DFT results

Formula & Space group & Case & Functional & Remark & Lowest stable charge state [e] \\
\hline
2H-WSe$_2$ & P6$_3$/mmc & Cr$_{i}$ defect & HSE06 & a lower state may be missing; a further charge may be stable; this method missed its lab check & 0.00 \\
beta-Ga2O3 & C2/m & K on Ga's site, on the 4i site with 6 O neighbours at a mean 2.00 Å & r2SCAN with HSE06 band edges & a lower state may be missing; a further charge may be stable & -2 \\
beta-MoSi$_2$ & P6$_2$22 & P$_{i}$ defect & HSE06 & a lower state may be missing; a further charge may be stable; a charge may not be stable; this method missed its lab check & -1 \\
AlAs & - & H$_{As}$ defect & DD-RSH-CAM & a charge may not be stable & -2 \\
cristobalite-like GeSe$_2$ & I$\bar{4}$2d & W$_{Ge}$ defect & DD-RSH-CAM & - & -2 \\
3C-SiC & F$\bar{4}$3m & Sc$_{C}$ defect & r2SCAN with HSE06 band edges & this method missed its lab check & 0.00 \\
ScAl7N8 & Cm & Ru on Al's site, an ordered alloy, on the 2a site with 4 N neighbours at a mean 1.91 Å & HSE06 & a charge may not be stable & -3 \\
zircon-type ZrSiO$_4$ & - & P$_{Si}$ defect & HSE06 & a charge may not be stable; this method missed its lab check & -2 \\